Simulation summary

Task: estimate the PET-OMat corrected by r2SCAN+U, by classical dynamics result for CuMgO2 [Cmme] (remark: an upper limit).
Answer: log10 of the O tracer diffusion coefficient (or its upper bound) at 1200 K with 2% O vacancies, from MD with a DFT-corrected potential -8.30 cm²/s and log σ_ion (or upper bound) for O at T = 1200 K and 2% O-site vacancy concentration -2.82 log₁₀ of S/cm

Task: estimate the PET-MAD corrected by r2SCAN+U, by classical dynamics result for 2H-BaNiO3 [P63/mmc] (remark: an upper limit).
Answer: log10 of the O tracer diffusion coefficient (or its upper bound) at 1200 K with 2% O vacancies, from MD with a DFT-corrected potential -8.40 cm²/s and log σ_ion (or upper bound) for O at T = 1200 K and 2% O-site vacancy concentration -2.99 log₁₀ of S/cm

Task: estimate the PET-MAD corrected by r2SCAN, by classical dynamics result for tetragonal β-Bi2O3 (element: O, temperature: 1200, vacancies: 2) (remark: from simulated cells that differ widely).
Answer: log10 of the O tracer diffusion coefficient (or its upper bound) at 1200 K with 2% O vacancies, from MD with a DFT-corrected potential -5.22 cm²/s, log σ_ion (or upper bound) for O at T = 1200 K and 2% O-site vacancy concentration 0.24 log₁₀ of S/cm and activation energy for O diffusion with 2% O vacancies from MD with a DFT-corrected potential 1.09 eV

Task: estimate the PET-MAD corrected by r2SCAN+U, by classical dynamics result for Ac2Zn2O5 [Pnma, No. 62] (element: O, temperature: 1200, vacancies: 2).
Answer: log10 of the O tracer diffusion coefficient (or its upper bound) at 1200 K with 2% O vacancies, from MD with a DFT-corrected potential -6.41 cm²/s and log σ_ion (or upper bound) for O at T = 1200 K and 2% O-site vacancy concentration -0.59 log₁₀ of S/cm

Task: estimate the PET-MAD corrected by r2SCAN+U, by classical dynamics result for La6Zn4O13 [Cm] (element: O, temperature: 1200, vacancies: 2).
Answer: log10 of the O tracer diffusion coefficient (or its upper bound) at 1200 K with 2% O vacancies, from MD with a DFT-corrected potential -5.43 cm²/s, log σ_ion (or upper bound) for O at T = 1200 K and 2% O-site vacancy concentration 0.24 log₁₀ of S/cm and activation energy for O diffusion with 2% O vacancies from MD with a DFT-corrected potential 0.59 eV

Q: What does PET-MAD corrected by r2SCAN+U, by classical dynamics give for Pb2ThO4 [I4/mmm, No. 139] (element: O, temperature: 1200, vacancies: 2)?
A: The log10 of the O tracer diffusion coefficient (or its upper bound) at 1200 K with 2% O vacancies, from MD with a DFT-corrected potential is -6.20 cm²/s and the log σ_ion (or upper bound) for O at T = 1200 K and 2% O-site vacancy concentration is -0.62 log₁₀ of S/cm.

Task: estimate the PET-MAD corrected by r2SCAN+U, by classical dynamics result for double perovskite La2MgGeO6 (element: O, temperature: 1200, vacancies: 2).
Answer: log10 of the O tracer diffusion coefficient (or its upper bound) at 1200 K with 2% O vacancies, from MD with a DFT-corrected potential -6.32 cm²/s, log σ_ion (or upper bound) for O at T = 1200 K and 2% O-site vacancy concentration -0.79 log₁₀ of S/cm and activation energy for O diffusion with 2% O vacancies from MD with a DFT-corrected potential 0.45 eV

Q: What does PET-MAD corrected by r2SCAN, by classical dynamics give for Ba2BiO2(PO4) [Cmc2_1, No. 36] (element: O, temperature: 1200, vacancies: 2) (remark: an upper limit)?
A: The log10 of the O tracer diffusion coefficient (or its upper bound) at 1200 K with 2% O vacancies, from MD with a DFT-corrected potential is -6.22 cm²/s and the log σ_ion (or upper bound) for O at T = 1200 K and 2% O-site vacancy concentration is -0.44 log₁₀ of S/cm.

Q: What does PET-MAD corrected by r2SCAN+U, by classical dynamics give for β-MgMoO4 (element: O, temperature: 1200, vacancies: 2)?
A: The log10 of the O tracer diffusion coefficient (or its upper bound) at 1200 K with 2% O vacancies, from MD with a DFT-corrected potential is -8.15 cm²/s and the activation energy for O diffusion with 2% O vacancies from MD with a DFT-corrected potential is 1.09 eV.

Task: estimate the PET-MAD corrected by r2SCAN+U, by classical dynamics result for pyrochlore Y2Hf2O7 [Fd-3m] (element: O, temperature: 1200, vacancies: 2).
Answer: log10 of the O tracer diffusion coefficient (or its upper bound) at 1200 K with 2% O vacancies, from MD with a DFT-corrected potential -7.23 cm²/s, log σ_ion (or upper bound) for O at T = 1200 K and 2% O-site vacancy concentration -1.67 log₁₀ of S/cm and activation energy for O diffusion with 2% O vacancies from MD with a DFT-corrected potential 0.83 eV

Q: What does PET-MAD corrected by r2SCAN, by classical dynamics give for La3Bi5O12 [I-43m, No. 217] (element: O, temperature: 1200, vacancies: 2) (remark: an upper limit)?
A: The log10 of the O tracer diffusion coefficient (or its upper bound) at 1200 K with 2% O vacancies, from MD with a DFT-corrected potential is -6.74 cm²/s and the log σ_ion (or upper bound) for O at T = 1200 K and 2% O-site vacancy concentration is -1.30 log₁₀ of S/cm.

Q: What does PET-MAD corrected by r2SCAN, by classical dynamics give for hexagonal La2O3 [P-3m1] (element: O, temperature: 1200, vacancies: 2)?
A: The log10 of the O tracer diffusion coefficient (or its upper bound) at 1200 K with 2% O vacancies, from MD with a DFT-corrected potential is -6.20 cm²/s and the log σ_ion (or upper bound) for O at T = 1200 K and 2% O-site vacancy concentration is -0.82 log₁₀ of S/cm.

Q: What does PET-OMat corrected by r2SCAN, by classical dynamics give for Bi4Ru6O19 [P1, No. 1]?
A: The log10 of the O tracer diffusion coefficient (or its upper bound) at 1200 K with 2% O vacancies, from MD with a DFT-corrected potential is -7.59 cm²/s and the log σ_ion (or upper bound) for O at T = 1200 K and 2% O-site vacancy concentration is -1.91 log₁₀ of S/cm.

Q: What does PET-MAD corrected by r2SCAN+U, by classical dynamics give for BaZnO2 [P3_121, No. 152] (element: O, temperature: 1200, vacancies: 2)?
A: The log10 of the O tracer diffusion coefficient (or its upper bound) at 1200 K with 2% O vacancies, from MD with a DFT-corrected potential is -7.47 cm²/s, the log σ_ion (or upper bound) for O at T = 1200 K and 2% O-site vacancy concentration is -2.30 log₁₀ of S/cm and the activation energy for O diffusion with 2% O vacancies from MD with a DFT-corrected potential is 0.90 eV.

Task: estimate the PET-MAD corrected by r2SCAN+U, by classical dynamics result for YBi2SbO6 [P2/c] (element: O, temperature: 1200, vacancies: 2).
Answer: log10 of the O tracer diffusion coefficient (or its upper bound) at 1200 K with 2% O vacancies, from MD with a DFT-corrected potential -5.91 cm²/s, log σ_ion (or upper bound) for O at T = 1200 K and 2% O-site vacancy concentration -0.49 log₁₀ of S/cm and activation energy for O diffusion with 2% O vacancies from MD with a DFT-corrected potential 0.80 eV

Task: estimate the PET-OMat corrected by r2SCAN, by classical dynamics result for Tm3Bi13O24 [R3, No. 146] (element: O, temperature: 1200, vacancies: 2).
Answer: log10 of the O tracer diffusion coefficient (or its upper bound) at 1200 K with 2% O vacancies, from MD with a DFT-corrected potential -5.30 cm²/s, log σ_ion (or upper bound) for O at T = 1200 K and 2% O-site vacancy concentration 0.18 log₁₀ of S/cm and activation energy for O diffusion with 2% O vacancies from MD with a DFT-corrected potential 0.58 eV

Task: estimate the PET-MAD corrected by r2SCAN+U, by classical dynamics result for La5Bi3O12 [P2_12_12_1, No. 19] (element: O, temperature: 1200, vacancies: 2).
Answer: log10 of the O tracer diffusion coefficient (or its upper bound) at 1200 K with 2% O vacancies, from MD with a DFT-corrected potential -5.85 cm²/s, log σ_ion (or upper bound) for O at T = 1200 K and 2% O-site vacancy concentration -0.49 log₁₀ of S/cm and activation energy for O diffusion with 2% O vacancies from MD with a DFT-corrected potential 0.77 eV